Simulation summary

When an O atom (bonded to 2 In and 1 Zn; 1.80 Å from the defect) at an O vacancy with one H 4.2 Å away (charge +1; as H on metal; the missing O was bonded to 3 In and 1 Zn; the metals nearest to the vacant site are In at 2.0 Å, In at 2.3 Å, In at 2.5 Å, Zn at 2.6 Å and Zn at 2.6 Å) in amorphous In-Zn oxide (In:Zn = 1:1) is calculated with r2SCAN meta-GGA (remark: not checked against measurements; a learned potential made the glass; without the cell's charged background, about 0.2 eV higher per unit of positive charge; with the core hole its sign may differ), the initial-state oxygen 1s core-electron binding energy minus its mean value in the film without defects is -0.39 eV and the initial-state ΔBE(O 1s) vs. the same atom without the defect is -0.35 eV.
We ran r2SCAN meta-GGA on an O atom (bonded to 2 Ga and 1 Zn; 3.75 Å from the defect) at an O vacancy holding one H (charge +1; as H on metal; the missing O was bonded to 2 Ga and 1 Zn; nearest metals Ga at 1.8 Å, Ga at 1.9 Å, Zn at 2.6 Å, Zn at 2.9 Å and Ga at 3.3 Å) in amorphous Ga-Zn oxide (Ga:Zn = 1:1) (remark: not checked against measurements; a learned potential made the glass; without the cell's charged background, about 0.2 eV higher per unit of positive charge; with the core hole its sign may differ) and found that its initial-state oxygen 1s core-electron binding energy minus its mean value in the film without defects is -0.26 eV and its initial-state ΔBE(O 1s) vs. the same atom without the defect is -0.11 eV.
We ran r2SCAN meta-GGA on an O atom (bonded to 4 Ga; to 3 Ga without the defect; 2.11 Å from the defect) at an O vacancy holding one H (charge -1; as H on metal; the missing O was bonded to 3 Ga; nearest metals Ga at 1.7 Å, Ga at 1.7 Å, Ga at 2.0 Å, Ga at 3.3 Å and Ga at 3.3 Å) in glassy Ga2O3 (remark: not checked against measurements; a learned potential made the glass; metals trap two of the electrons; without the cell's charged background, about 0.2 eV higher per unit of positive charge; with the core hole its sign may differ) and found that its initial-state oxygen 1s core-electron binding energy minus its mean value in the film without defects is -0.11 eV and its initial-state ΔBE(O 1s) vs. the same atom without the defect is 0.09 eV.
When an O atom (bonded to 1 In and 2 Ga; 2.15 Å from the defect) at an O vacancy (charge 0; the missing O was bonded to 1 In and 2 Ga; nearest metals Ga at 1.3 Å, Ga at 1.4 Å, In at 2.6 Å, Ga at 3.3 Å and In at 3.7 Å) in amorphous In-Ga oxide (In:Ga = 1:5) is calculated with r2SCAN meta-GGA (remark: not checked against measurements; a learned potential made the glass; with the core hole its sign may differ), the initial-state oxygen 1s core-electron binding energy minus its mean value in the film without defects is 0.03 eV and the initial-state ΔBE(O 1s) vs. the same atom without the defect is 0.25 eV.
We ran r2SCAN meta-GGA on an O atom (bonded to 1 In, 1 Ga and 2 Zn; 3.87 Å from the defect) at interstitial H (charge +1; as a hydroxyl; nearest metals Zn at 2.4 Å, Zn at 2.6 Å, Ga at 2.6 Å, In at 2.8 Å and Ga at 2.8 Å) in amorphous phase of In-Ga-Zn-O with 1:1:2 cation stoichiometry (remark: not checked against measurements; a learned potential made the glass; without the cell's charged background, about 0.2 eV higher per unit of positive charge; with the core hole its sign may differ) and found that its initial-state oxygen 1s core-electron binding energy minus its mean value in the film without defects is 0.33 eV and its initial-state ΔBE(O 1s) vs. the same atom without the defect is 0.10 eV.
When an O atom (bonded to 2 In and 1 Ga; 3.04 Å from the defect) at an O vacancy (charge +2; the missing O was bonded to 3 In and 1 Ga; nearest metals In at 2.2 Å, In at 2.3 Å, In at 2.5 Å, Ga at 2.6 Å and Ga at 3.1 Å) in amorphous In-Ga-Zn oxide (In:Ga:Zn = 2:1:3) is calculated with r2SCAN meta-GGA (remark: not checked against measurements; a learned potential made the glass; without the cell's charged background, about 0.2 eV higher per unit of positive charge; with the core hole its sign may differ), the initial-state oxygen 1s core-electron binding energy minus its mean value in the film without defects is -0.36 eV and the initial-state ΔBE(O 1s) vs. the same atom without the defect is 0.06 eV.
We ran r2SCAN meta-GGA on an O atom (neighbours Ga at 1.85 Å (which has 4 O), Ga at 1.92 Å (4 O), Ga at 1.94 Å (5 O)) in a-In-Ga-O (cation ratio In:Ga = 1:2) (defect-free, quenched sample 6) (remark: not checked against measurements; a learned potential made the glass) and found that its initial-state oxygen 1s core-electron binding energy minus its mean value in the film without defects is 0.27 eV.
We ran r2SCAN meta-GGA on an O atom (bonded to 3 Ga; 3.72 Å from the defect) at interstitial H (charge +1; as a hydroxyl; nearest metals Zn at 2.5 Å, Ga at 2.5 Å, Ga at 2.6 Å, Zn at 2.6 Å and Ga at 2.7 Å) in amorphous phase of In-Ga-Zn-O with 1:4:1 cation stoichiometry (remark: not checked against measurements; a learned potential made the glass; without the cell's charged background, about 0.2 eV higher per unit of positive charge; with the core hole its sign may differ) and found that its initial-state oxygen 1s core-electron binding energy minus its mean value in the film without defects is -0.20 eV and its initial-state ΔBE(O 1s) vs. the same atom without the defect is 0.10 eV.
When an O atom (bonded to 1 Ga and 3 Zn; 3.38 Å from the defect) at an O vacancy (charge 0; the missing O was bonded to 3 Ga; nearest metals Ga at 1.4 Å, Ga at 1.7 Å, Ga at 2.4 Å, Zn at 3.4 Å and Zn at 3.7 Å) in a-Ga-Zn-O (cation ratio Ga:Zn = 1:2) is calculated with r2SCAN meta-GGA (remark: not checked against measurements; a learned potential made the glass; includes a lasting rearrangement of the glass; with the core hole its sign may differ), the initial-state oxygen 1s core-electron binding energy minus its mean value in the film without defects is 0.28 eV and the initial-state ΔBE(O 1s) vs. the same atom without the defect is 0.09 eV.
We ran r2SCAN meta-GGA on an O atom (bonded to 3 In; to 3 In and 1 Ga without the defect; 3.75 Å from the defect) at interstitial H (charge +1; as a hydroxyl; nearest metals Zn at 2.5 Å, In at 2.6 Å, In at 2.7 Å, Zn at 2.9 Å and In at 3.1 Å) in amorphous phase of In-Ga-Zn-O with 2:1:2 cation stoichiometry (remark: not checked against measurements; a learned potential made the glass; without the cell's charged background, about 0.2 eV higher per unit of positive charge; with the core hole its sign may differ) and found that its initial-state oxygen 1s core-electron binding energy minus its mean value in the film without defects is -0.17 eV and its initial-state ΔBE(O 1s) vs. the same atom without the defect is -0.23 eV.
We ran r2SCAN meta-GGA on an O atom (bonded to 1 In and 2 Ga; 2.71 Å from the defect) at an O vacancy with one H 2.3 Å away (charge -1; as H on metal; the missing O was bonded to 2 In and 2 Ga; the metals nearest to the vacant site are In at 1.8 Å, Ga at 2.2 Å, In at 2.4 Å, Ga at 2.4 Å and In at 2.8 Å) in amorphous phase of In-Ga-Zn-O with 3:2:1 cation stoichiometry (remark: not checked against measurements; a learned potential made the glass; metals trap two of the electrons, and in HSE06 such forms are almost never as stable as charge +1; without the cell's charged background, about 0.2 eV higher per unit of positive charge; with the core hole its sign may differ) and found that its initial-state oxygen 1s core-electron binding energy minus its mean value in the film without defects is 0.15 eV and its initial-state ΔBE(O 1s) vs. the same atom without the defect is 0.27 eV.
When an O atom (bonded to 3 In; 3.38 Å from the defect) at an O vacancy (charge 0; the missing O was bonded to 2 In and 1 Ga; nearest metals Ga at 1.6 Å, In at 2.0 Å, In at 2.3 Å, In at 3.6 Å and In at 3.7 Å) in a-In-Ga-O (cation ratio In:Ga = 1:1) is calculated with r2SCAN meta-GGA (remark: not checked against measurements; a learned potential made the glass; with the core hole its sign may differ), the initial-state oxygen 1s core-electron binding energy minus its mean value in the film without defects is -0.28 eV and the initial-state ΔBE(O 1s) vs. the same atom without the defect is 0.02 eV.
We ran r2SCAN meta-GGA on an O atom (bonded to 4 Zn; 3.96 Å from the defect) at interstitial H (charge -1; as H on metal; nearest metals Zn at 1.7 Å, Zn at 1.8 Å, Zn at 2.8 Å, Zn at 3.3 Å and Zn at 3.4 Å) in a-Ga-Zn-O (cation ratio Ga:Zn = 1:5) (remark: not checked against measurements; a learned potential made the glass; usually not the lowest form at this charge; without the cell's charged background, about 0.2 eV higher per unit of positive charge; with the core hole its sign may differ) and found that its initial-state oxygen 1s core-electron binding energy minus its mean value in the film without defects is -0.21 eV and its initial-state ΔBE(O 1s) vs. the same atom without the defect is -0.25 eV.
When an O atom (neighbours Ga at 1.81 Å (which has 4 O), Zn at 1.92 Å (4 O), Zn at 1.97 Å (4 O)) in amorphous In-Ga-Zn oxide (In:Ga:Zn = 1:3:6) (defect-free, quenched sample 8) is calculated with r2SCAN meta-GGA (remark: not checked against measurements; a learned potential made the glass), the initial-state oxygen 1s core-electron binding energy minus its mean value in the film without defects is -0.24 eV.
When an O atom (bonded to 3 In; 3.08 Å from the defect) at an O vacancy (charge 0; the missing O was bonded to 2 In and 2 Zn; nearest metals In at 1.7 Å, Zn at 1.7 Å, In at 2.4 Å, Zn at 2.7 Å and Zn at 3.1 Å) in amorphous phase of In-Ga-Zn-O with 5:1:6 cation stoichiometry is calculated with r2SCAN meta-GGA (remark: not checked against measurements; a learned potential made the glass; with the core hole its sign may differ), the initial-state oxygen 1s core-electron binding energy minus its mean value in the film without defects is -0.28 eV and the initial-state ΔBE(O 1s) vs. the same atom without the defect is -0.01 eV.
We ran r2SCAN meta-GGA on an O atom (bonded to 1 In, 1 Ga and 1 Zn; 2.86 Å from the defect) at interstitial H (charge -1; as H on metal; nearest metals In at 1.8 Å, Zn at 2.5 Å, Ga at 2.9 Å, In at 3.1 Å and Ga at 3.1 Å) in a-InGaZnO4 (cooling rate 3 K/ps) (remark: not checked against measurements; a learned potential made the glass; usually not the lowest form at this charge; includes a lasting rearrangement of the glass; without the cell's charged background, about 0.2 eV higher per unit of positive charge; with the core hole its sign may differ) and found that its initial-state oxygen 1s core-electron binding energy minus its mean value in the film without defects is -0.31 eV and its initial-state ΔBE(O 1s) vs. the same atom without the defect is -0.58 eV.
When an O atom (bonded to 4 Zn; 3.52 Å from the defect) at an O vacancy with one H 2.7 Å away (charge -1; as H on metal; the missing O was bonded to 4 Zn; the metals nearest to the vacant site are Zn at 1.6 Å, Zn at 1.7 Å, Zn at 1.7 Å, Zn at 2.8 Å and Zn at 3.1 Å) in amorphous In-Zn oxide (In:Zn = 1:5) is calculated with r2SCAN meta-GGA (remark: not checked against measurements; a learned potential made the glass; metals trap two of the electrons, and in HSE06 such forms are almost never as stable as charge +1; without the cell's charged background, about 0.2 eV higher per unit of positive charge; with the core hole its sign may differ), the initial-state oxygen 1s core-electron binding energy minus its mean value in the film without defects is 0.11 eV and the initial-state ΔBE(O 1s) vs. the same atom without the defect is 0.16 eV.
We ran r2SCAN meta-GGA on an O atom (neighbours Ga at 1.86 Å (which has 4 O), Ga at 1.86 Å (5 O), In at 2.25 Å (6 O)) in amorphous phase of In-Ga-Zn-O with 1:2:1 cation stoichiometry (defect-free, quenched sample 7) (remark: not checked against measurements; a learned potential made the glass) and found that its initial-state oxygen 1s core-electron binding energy minus its mean value in the film without defects is -0.21 eV.
When an O atom (bonded to 2 In and 1 Ga; 3.40 Å from the defect) at an O vacancy holding one H (charge +1; as H on metal; the missing O was bonded to 2 In, 1 Ga and 1 Zn; nearest metals Ga at 1.6 Å, Zn at 2.1 Å, In at 2.4 Å, In at 2.5 Å and Ga at 3.2 Å) in amorphous phase of In-Ga-Zn-O with 4:1:1 cation stoichiometry is calculated with r2SCAN meta-GGA (remark: not checked against measurements; a learned potential made the glass; without the cell's charged background, about 0.2 eV higher per unit of positive charge; with the core hole its sign may differ), the initial-state oxygen 1s core-electron binding energy minus its mean value in the film without defects is -0.09 eV and the initial-state ΔBE(O 1s) vs. the same atom without the defect is -0.01 eV.
We ran r2SCAN meta-GGA on an O atom (bonded to 2 Ga and 2 Zn; to 2 Ga and 1 Zn without the defect; 3.79 Å from the defect) at an O vacancy (charge +2; the missing O was bonded to 2 Ga; nearest metals Ga at 1.6 Å, Ga at 2.7 Å, Zn at 2.8 Å, Ga at 3.1 Å and In at 3.5 Å) in amorphous phase of In-Ga-Zn-O with 1:3:2 cation stoichiometry (remark: not checked against measurements; a learned potential made the glass; includes a lasting rearrangement of the glass; without the cell's charged background, about 0.2 eV higher per unit of positive charge; with the core hole its sign may differ) and found that its initial-state oxygen 1s core-electron binding energy minus its mean value in the film without defects is 0.03 eV and its initial-state ΔBE(O 1s) vs. the same atom without the defect is 0.26 eV.
When an O atom (bonded to 1 In and 2 Ga; 3.24 Å from the defect) at an O vacancy (charge 0; the missing O was bonded to 1 In, 1 Ga and 1 Zn; nearest metals In at 1.8 Å, Ga at 2.0 Å, Zn at 2.2 Å, In at 3.3 Å and In at 3.5 Å) in amorphous phase of In-Ga-Zn-O with 2:3:1 cation stoichiometry is calculated with r2SCAN meta-GGA (remark: not checked against measurements; a learned potential made the glass; includes a lasting rearrangement of the glass; with the core hole its sign may differ), the initial-state oxygen 1s core-electron binding energy minus its mean value in the film without defects is 0.17 eV and the initial-state ΔBE(O 1s) vs. the same atom without the defect is 0.00 eV.
When an O atom (bonded to 2 In and 2 Zn; 3.11 Å from the defect) at interstitial H (charge -1; as H on metal; nearest metals In at 1.9 Å, In at 2.1 Å, Ga at 2.3 Å, Ga at 2.6 Å and In at 2.8 Å) in amorphous In-Ga-Zn oxide (In:Ga:Zn = 10:1:1) is calculated with r2SCAN meta-GGA (remark: not checked against measurements; a learned potential made the glass; usually not the lowest form at this charge; without the cell's charged background, about 0.2 eV higher per unit of positive charge; with the core hole its sign may differ), the initial-state oxygen 1s core-electron binding energy minus its mean value in the film without defects is 0.13 eV and the initial-state ΔBE(O 1s) vs. the same atom without the defect is 0.40 eV.
We ran r2SCAN meta-GGA on an O atom (bonded to 1 In and 3 Zn; 3.39 Å from the defect) at an O vacancy (charge +2; the missing O was bonded to 4 Zn; nearest metals Zn at 1.9 Å, Zn at 2.0 Å, Zn at 2.2 Å, Zn at 2.5 Å and Zn at 3.4 Å) in amorphous In-Ga-Zn oxide (In:Ga:Zn = 1:1:4) (remark: not checked against measurements; a learned potential made the glass; includes a lasting rearrangement of the glass; without the cell's charged background, about 0.2 eV higher per unit of positive charge; with the core hole its sign may differ) and found that its initial-state oxygen 1s core-electron binding energy minus its mean value in the film without defects is 0.20 eV and its initial-state ΔBE(O 1s) vs. the same atom without the defect is 0.31 eV.
We ran r2SCAN meta-GGA on an O atom (bonded to 3 In; 2.72 Å from the defect) at interstitial H (charge +1; as a hydroxyl; nearest metals In at 2.6 Å, In at 2.7 Å, In at 2.8 Å, In at 2.9 Å and In at 2.9 Å) in amorphous In2O3 (remark: not checked against measurements; a learned potential made the glass; without the cell's charged background, about 0.2 eV higher per unit of positive charge; with the core hole its sign may differ) and found that its initial-state oxygen 1s core-electron binding energy minus its mean value in the film without defects is -0.34 eV and its initial-state ΔBE(O 1s) vs. the same atom without the defect is -0.10 eV.
When an O atom (bonded to 3 In and 1 Zn; 3.49 Å from the defect) at interstitial H (charge +1; as a hydroxyl; nearest metals Zn at 2.4 Å, Zn at 2.6 Å, In at 2.7 Å, In at 2.9 Å and In at 2.9 Å) in amorphous In-Zn oxide (In:Zn = 2:1) is calculated with r2SCAN meta-GGA (remark: not checked against measurements; a learned potential made the glass; without the cell's charged background, about 0.2 eV higher per unit of positive charge; with the core hole its sign may differ), the initial-state oxygen 1s core-electron binding energy minus its mean value in the film without defects is 0.23 eV and the initial-state ΔBE(O 1s) vs. the same atom without the defect is 0.50 eV.
When an O atom (bonded to 3 In and 1 Zn; 3.83 Å from the defect) at interstitial H (charge +1; as a hydroxyl; nearest metals In at 2.5 Å, In at 2.6 Å, In at 2.7 Å, In at 2.8 Å and In at 3.2 Å) in amorphous In-Zn oxide (In:Zn = 5:1) is calculated with r2SCAN meta-GGA (remark: not checked against measurements; a learned potential made the glass; without the cell's charged background, about 0.2 eV higher per unit of positive charge; with the core hole its sign may differ), the initial-state oxygen 1s core-electron binding energy minus its mean value in the film without defects is -0.08 eV and the initial-state ΔBE(O 1s) vs. the same atom without the defect is 0.12 eV.
When an O atom (bonded to 3 Ga; 2.97 Å from the defect) at an O vacancy (charge +2; the missing O was bonded to 3 Ga; nearest metals Ga at 2.3 Å, Ga at 2.3 Å, Ga at 2.9 Å, Ga at 3.0 Å and Zn at 3.3 Å) in amorphous Ga-Zn oxide (Ga:Zn = 5:1) is calculated with r2SCAN meta-GGA (remark: not checked against measurements; a learned potential made the glass; includes a lasting rearrangement of the glass; without the cell's charged background, about 0.2 eV higher per unit of positive charge; with the core hole its sign may differ), the initial-state oxygen 1s core-electron binding energy minus its mean value in the film without defects is 0.01 eV and the initial-state ΔBE(O 1s) vs. the same atom without the defect is 0.36 eV.
When an O atom (bonded to 4 In; 3.78 Å from the defect) at interstitial H (charge -1; as a hydroxyl; nearest metals In at 2.4 Å, Ga at 2.4 Å, In at 2.6 Å, In at 2.6 Å and In at 3.1 Å) in a-In-Ga-O (cation ratio In:Ga = 2:1) is calculated with r2SCAN meta-GGA (remark: not checked against measurements; a learned potential made the glass; metals trap two of the electrons, and in HSE06 such forms are almost never as stable as charge +1; includes a lasting rearrangement of the glass; without the cell's charged background, about 0.2 eV higher per unit of positive charge; with the core hole its sign may differ), the initial-state oxygen 1s core-electron binding energy minus its mean value in the film without defects is 0.02 eV and the initial-state ΔBE(O 1s) vs. the same atom without the defect is -0.03 eV.
We ran r2SCAN meta-GGA on an O atom (bonded to 1 In and 3 Zn; 3.37 Å from the defect) at an O vacancy (charge +2; the missing O was bonded to 4 Zn; nearest metals Zn at 2.2 Å, Zn at 2.4 Å, Zn at 2.5 Å, Zn at 2.8 Å and Zn at 3.5 Å) in a-In-Zn-O (cation ratio In:Zn = 1:3) (remark: not checked against measurements; a learned potential made the glass; without the cell's charged background, about 0.2 eV higher per unit of positive charge; with the core hole its sign may differ) and found that its initial-state oxygen 1s core-electron binding energy minus its mean value in the film without defects is 0.18 eV and its initial-state ΔBE(O 1s) vs. the same atom without the defect is 0.31 eV.
We ran r2SCAN meta-GGA on an O atom (neighbours Ga at 1.84 Å (which has 4 O), Zn at 1.88 Å (4 O), In at 2.23 Å (4 O); 3.18 Å from the defect) at an O vacancy holding one H (charge -1; as H on metal; the missing O was bonded to 2 In and 1 Ga; nearest metals In at 2.0 Å, In at 2.1 Å, Ga at 2.1 Å, Zn at 2.7 Å and Zn at 3.2 Å) in amorphous phase of In-Ga-Zn-O with 2:1:1 cation stoichiometry (remark: not checked against measurements; a learned potential made the glass; it may ionize in a larger cell; metals trap two of the electrons, and in HSE06 such forms are almost never as stable as charge +1; without the cell's charged background, about 0.2 eV higher per unit of positive charge; with the core hole its sign may differ) and found that its initial-state oxygen 1s core-electron binding energy minus its mean value in the film without defects is 0.19 eV and its initial-state ΔBE(O 1s) vs. the same atom without the defect is -0.36 eV.
When an O vacancy holding one H (charge -1; with two electrons trapped on metals) in amorphous In-Ga-Zn oxide (In:Ga:Zn = 4:2:3) is calculated with r2SCAN meta-GGA (remark: not checked against measurements; a learned potential made the glass; without the cell's charged background, about 0.2 eV higher per unit of positive charge; with the core hole its sign may differ; most sites may ionize in a larger cell; some sites include a lasting rearrangement of the glass; most sites are probably less stable than at charge +1), the initial-state O 1s core-level shift (CLS) in binding energy versus the same atoms in the pristine host, averaged first over O within a 4 Å radius of the defect and then over 23 defect sites is -0.05 eV, the initial-state ΔEB(O 1s) (mean for the defect's O neighbors within 4 Å, referenced to the same atoms in the defect-free cell, lowest of 23 sites) is -0.15 eV and the highest of 23 per-site averages of the initial-state O 1s XPS binding energy shift for oxygen within 4 Å of the defect, with respect to the same atoms in its absence is 0.13 eV.
When an O atom (bonded to 1 In, 1 Ga and 2 Zn; 3.49 Å from the defect) at interstitial H (charge -1; as a hydroxyl; nearest metals Ga at 2.4 Å, Ga at 2.5 Å, In at 2.6 Å, In at 2.7 Å and Zn at 3.2 Å) in amorphous In-Ga-Zn oxide (In:Ga:Zn = 3:1:2) is calculated with r2SCAN meta-GGA (remark: not checked against measurements; a learned potential made the glass; it may ionize in a larger cell; metals trap two of the electrons, and in HSE06 such forms are almost never as stable as charge +1; without the cell's charged background, about 0.2 eV higher per unit of positive charge; with the core hole its sign may differ), the initial-state oxygen 1s core-electron binding energy minus its mean value in the film without defects is 0.07 eV and the initial-state ΔBE(O 1s) vs. the same atom without the defect is -0.07 eV.